Calculated properties

formula & space group & system & method & length of lattice vector a [Å] & mean distance between the dopant and its 6 nearest neighbours [Å] & change in average atomic volume [%] \\
\hline
rock-salt HfN & Fm-3m, No. 225 & C substituting for N, 1-in-16 replacement & PBEsol & 4.514 & 2.242 & 0.473 \\